{"compound": "antimony(III) selenide", "space_group": "#11", "method": "HISS", "calculated direct band gap [eV]": 0.803, "measured": "Sb2Se3 (Pnma): smallest direct gap 1.22 eV"}
{"compound": "Ag4Hg2SeSI4", "space_group": "Cm", "method": "PBEsol", "effective mass of electrons [mₑ]": 0.20}
{"compound": "Sc5GeS5", "space_group": "#12", "system": "(010) facet, 7.8 Å thick film", "method": "PBEsol", "density of electronic states g(E) within roughly 0.2 eV on either side of the Fermi level [states/eV per atom]": 0.308}
{"compound": "VSn2PtS8", "space_group": "Cm", "method": "r²SCAN+D3(BJ)", "calculated bandgap [eV]": 0.00}
{"compound": "BaRuO3", "space_group": "P63mc", "system": "Fe substituting for Ru, 25% Fe", "method": "r2SCAN", "remark": "doubtful: the cells may be in different spin or electronic states, so their differences needn't come from the stated change", "density of electronic states g(E) within roughly 0.4 eV on either side of the Fermi level [states/eV per atom]": 0.289, "spin polarization near E_F [%]": -63.82, "cell spin magnetic moment [μB]": 6, "largest atomic spin magnetic moment [μB]": 1.594}
{"compound": "TaHf2VC4", "space_group": "#166", "system": "(11-20) facet, 4.7 Å thick film", "method": "r2SCAN", "workfunction [eV]": 3.89}
{"compound": "Au2Pd9Pt", "space_group": "#123", "method": "LDA", "density of electronic states g(E) within roughly 0.4 eV on either side of the Fermi level [states/eV per atom]": 1.534}
{"compound": "W3MoS2Te6", "space_group": "Pmm2", "system": "neutral S-on-Mo antisite, 48-atom cell", "method": "r²SCAN+rVV10", "average outward movement of the atoms coordinating the defect site [Å]": 0.099, "largest displacement of a host atom [Å]": 0.208}
{"compound": "WTaSe2Te2", "space_group": "#156", "system": "arsenic at the selenium position (As_Se) (site 2 of 4), site fraction 1/12", "method": "TM", "remark": "doubtful: it includes the strain energy of another functional's geometry", "substitutional energy [eV]": 1.68}
{"compound": "K2NiF4-type distrontium ruthenate", "system": "(001) facet, 12.7 Å thick film", "method": "HSE06", "workfunction [eV]": 2.98}
{"compound": "Mg4La2IrCu", "space_group": "Amm2", "system": "neutral Ir interstitial, 24-atom cell, from the pure elements", "method": "N12", "remark": "doubtful: it includes the strain energy of another functional's geometry", "ΔE_f [eV]": -0.26}
{"compound": "Ga7AlAs8", "space_group": "R3", "system": "Ti substituting for Ga (site 3 of 3), 1 in 14", "method": "r²SCAN+D3(BJ)", "cell spin magnetic moment [μB]": 0.926, "largest atomic spin magnetic moment [μB]": 0.713}
{"compound": "zinc silicon nitride", "space_group": "#160", "system": "neutral silicon antisite on the zinc site (Si_Zn), vs. pure elements, 28 atoms/cell", "method": "HSE06+D3(BJ)", "remark": "doubtful: it includes the strain energy of another functional's geometry", "ΔE_f [eV]": -0.86}
{"compound": "Ta3Zr2Si4", "space_group": "#14", "method": "r2SCAN", "calculated density [g/cm^3]": 9.366, "⟨d_NN⟩ [Å]": 2.564, "unit cell dimension a [Å]": 6.856, "unit-cell parameter b [Å]": 6.850, "lattice parameter c [Å]": 6.699, "β angle of the conventional unit cell [degrees]": 109.2}
{"compound": "Pt2RuSc3", "space_group": "#123", "system": "(110) facet, 7.0 Å thick film", "method": "r2SCAN", "γ_surf [J m⁻²]": 1.71}
{"compound": "Cd2MgSTe2", "space_group": "#156", "system": "(11-20) facet, 4.4 Å thick film", "method": "HSE06", "IP [eV]": 6.34}
{"compound": "Pt2Rh7", "space_group": "#162", "method": "PET-MAD-S 1.6 (machine-learned potential)", "heat of formation [eV atom⁻¹]": -0.04}
{"compound": "AgNa2SbBr6", "space_group": "#146", "system": "tellurium at the bromine position (Te_Br) (site 1 of 2), site fraction 1/24", "method": "PBEsol", "calculated largest E_g near the Fermi energy [eV]": 1.331, "calculated HOMO-LUMO gap [eV]": 0.000}
{"compound": "TaZrN3", "space_group": "#62", "system": "ruthenium at the tantalum position (Ru_Ta), site fraction 1/8", "method": "PET-OMat-S+D3(BJ) (machine-learned potential)", "substitutional energy [eV]": 5.04}
{"compound": "CoFe6", "space_group": "#148", "system": "(11-20) facet, 5.2 Å thick film", "method": "r2SCAN", "remark": "doubtful: it includes the strain energy of another functional's geometry", "γ_surf [J m⁻²]": 2.76}
{"compound": "Cs2SnHg2Te4", "space_group": "P-1", "system": "neutral Cs vacancy, 36-atom cell, from the pure elements", "method": "r2SCAN", "remark": "doubtful: it includes the strain energy of another functional's geometry", "ΔE_f [eV]": 2.59}
{"compound": "MoW4C5", "space_group": "#187", "method": "rSCAN", "heat of formation [eV atom⁻¹]": -0.25}
{"compound": "BiKO2", "space_group": "#15", "system": "tin at the bismuth position (Sn_Bi), site fraction 1/8", "method": "vdW-DF-cx", "cell spin magnetic moment [μB]": 1, "largest atomic spin magnetic moment [μB]": 0.398}
{"compound": "Pt2Rh4Sc2B", "space_group": "#139", "system": "chlorine at the boron position (Cl_B), site fraction 1/4", "method": "HSE06", "substitutional energy [eV]": 4.83}
{"compound": "AlRh2Mn", "space_group": "#225", "system": "(110) facet, 8.4 Å thick film", "method": "r2SCAN", "⟨d_NN⟩ [Å]": 2.557, "film thickness (nucleus to nucleus) [Å]": 6.546, "minimum nearest-neighbour distance [Å]": 2.524}
{"compound": "VNb2HfC4", "space_group": "#139", "method": "PBEsol", "heat of formation [eV atom⁻¹]": -0.63}
{"compound": "Sn4CuCo", "space_group": "#123", "system": "(101) facet, 14.4 Å thick film", "method": "HSE06", "calculated bandgap [eV]": 0.00}
{"compound": "Ga2TeS", "system": "sheet", "method": "r²SCAN+D4", "electron affinity [eV]": 4.01}
{"compound": "brownmillerite-type dicalcium aluminate", "system": "selenium at the oxygen position (Se_O) (site 3 of 3), site fraction 1/20", "method": "r2SCAN", "calculated largest E_g near the Fermi energy [eV]": 4.282, "calculated HOMO-LUMO gap [eV]": 4.282}
{"compound": "AlInTe2", "space_group": "#160", "system": "(11-20) facet, 4.1 Å thick film", "method": "r2SCAN", "IP [eV]": 5.52}
{"compound": "HfTe4", "space_group": "P4/mcc", "system": "(110) surface, 13.8 Å film", "method": "HSE06", "remark": "doubtful: it includes the strain energy of another functional's geometry", "γ_surf [J m⁻²]": 0.07}
{"compound": "Zn2BaSb2", "space_group": "#139", "method": "r2SCAN", "density of electronic states g(E) within roughly 0.4 eV on either side of the Fermi level [states/eV per atom]": 0.145}